crystal  system  theory  remark  infrared intensity (per cell, field normal to the surface) [km/mol]
α-cristobalite SiO2(101) with 4.9 single silanols per nm²  band of the rock of CH2 bonded to two C (mixed with the skeletal bend at Ir bonded to four C and two O; Ir-C stretch of CH bonded to two C and Ir; the 5th highest in wavenumber of 5 such; one mode per cell) at the reacting site after the step O-H* + Ir(EtCp)(cod) → O-Ir(cod)* + EtCpH (cod = 1,5-cyclooctadiene), 1.6 nm² cell  r2SCAN+rVV10  not checked against measurements; the product may have lower forms; less sure, as it couples to atoms that were held  0.2